Calculations on InAlN2 (R3m) (+1.6% uniaxial strain along [0001]) with revTPSS (remark: doubtful: the gap is so narrow that the bands may be inverted) yield a hole conductivity effective mass (directional harmonic mean) of 0.173 m_0.

With DFT (PBEsol), we obtain for 2H-SiC (P63mc) (started as wurtzite) a total energy with respect to the R3m structure of 2.32 meV atom⁻¹.

Calculations on In4Ga3Sb7 (R3m) (R3m order with 29% unlike pairs) with DFT (PBEsol) yield a heat of formation of -0.07 eV atom⁻¹.

With SevenNet-l3i5 (machine-learned potential), we obtain for Li2NbBiO6 (R3) a stiffness matrix element C44 of 8.33 GPa, a Hill-averaged Poisson ratio of 0.370, an aggregate compressional wave velocity VP of 4.112 km s⁻¹, a shear sound speed (polycrystalline) of 1.865 km s⁻¹ and a Debye temperature derived from elastic moduli of 270.6 K.

With SevenNet-l3i5 (machine-learned potential), we obtain for InGaAl2N4 (P3m1) a stiffness matrix element C44 of 69.44 GPa.

Calculations on MnMoN2 (P-6m2) with DFT (PBEsol) yield a lattice parameter along the a axis of 2.816 Å, a c-axis lattice parameter of 10.50 Å, a D_calc of 8.234 g/cm^3, a mean nearest-neighbour distance of 2.069 Å, a shortest N–neighbor distance in the first coordination shell of 2.039 Å and a distance from N to its farthest first-shell neighbor of 2.133 Å.

Calculations on Ga3Al2N2Sb3 (R3m) with DFT (PBE) yield a volume per atom of 21.0 Å³/atom.

With rVV10, we obtain for PbNbCSn (R3m) a volume per atom of 23.6 Å³/atom.

With MACE-MPA-0 (machine-learned potential), we obtain for SnGe3S2Se2 (Imm2) (at 0.5 GPa) a volume per atom of 24.2 Å³/atom.

With DFT (PBEsol), we obtain for In2AlN3 (Imm2) a volume per atom of 13.6 Å³/atom.

Calculations on VF2 (P42/mnm) (-0.5% biaxial strain in the (001) plane) with HSE03 yield a calculated energy band gap of 2.76 eV.

With r2SCAN meta-GGA, we obtain for FeInF5 (Cmcm) a largest local magnetic moment (spin contribution) of 3.720 μ_B.